Simulation summary

## orthorhombic CdCaNa2Sb2 (space group Pmc21)
r2SCAN+rVV10 shifted to the HSE06 gap results
refractive index at 589 nm (along a): 4.14
refractive index at 589 nm (along b): 4.10
refractive index at 589 nm (along c): 4.08

## orthorhombic NpLaN3 (space group Imma)
r2SCAN shifted to the HSE06 gap results
refractive index at 589 nm (along a): 3.67
refractive index at 589 nm (along b): 3.69
refractive index at 589 nm (along c): 3.77

## C18H16N2O2S2 (space group P-1)
r2SCAN+rVV10 shifted to the HSE06 gap results
refractive index at 589 nm (at 58° from b): 1.79
refractive index at 589 nm (at 30° from a): 1.96
refractive index at 589 nm (at 10° from c): 2.08

## Cu5Mn2(PO4)4(OH)2 (space group P-1)
r2SCAN+U shifted to the HSE06 gap results
refractive index at 589 nm (at 49° from c): 1.81
refractive index at 589 nm (at 26° from a): 1.87
refractive index at 589 nm (at 44° from c): 1.95